First-principles data

PBEsol gives trigonal Al₃InN₄ in #156 (under 10 GPa) (remark: without LO-TO splitting) a top zone-centre optical mode of 854 cm^-1.
MACE-MPA-0 (machine-learned potential) gives cubic Ti₂LaCaO₆ in #225 (remark: without LO-TO splitting) a top zone-centre optical mode of 745 cm^-1.
SevenNet-0 (machine-learned potential) predicts that tetragonal PdRuMn₆N₂ in #123 (remark: without LO-TO splitting) has a top zone-centre optical mode of 569 cm^-1.
PBEsol gives tetragonal PbGeC₂ in #115 (+2% uniaxial strain parallel to [110]) (remark: without LO-TO splitting) a top zone-centre optical mode of 623 cm^-1.
MACE-MPA-0 (machine-learned potential) predicts that K2ZnC2O6 in R-3m (remark: without LO-TO splitting) has a top zone-centre optical mode of 1329 cm^-1.
SevenNet-0 (machine-learned potential) gives orthorhombic CuThKS₃ in #63 (remark: without LO-TO splitting) a top zone-centre optical mode of 305 cm^-1.
LDA gives alpha-SnS in #62 (-2.4% (100) biaxial strain) (remark: without LO-TO splitting) a top zone-centre optical mode of 264 cm^-1.
PBEsol gives BeZnSe2 in P3m1 (+1.5% shear strain between [1-100] and [0001]) (remark: without LO-TO splitting) a top zone-centre optical mode of 507 cm^-1.
PET-OMAD-S (machine-learned potential) gives rhombohedral MoW₄ in #166 (-1% (0001) biaxial strain) (remark: without LO-TO splitting) a top zone-centre optical mode of 232 cm^-1.
LDA gives tetragonal SnSi₃ in #115 (+3% (001) biaxial strain) (remark: without LO-TO splitting) a top zone-centre optical mode of 434 cm^-1.
MACE-MPA-0 (machine-learned potential) predicts that orthorhombic YbSi in #63 (remark: without LO-TO splitting) has a top zone-centre optical mode of 359 cm^-1.
MACE-MPA-0 (machine-learned potential) predicts that orthorhombic TiVHf₂O₈ in #21 (remark: without LO-TO splitting) has a top zone-centre optical mode of 778 cm^-1.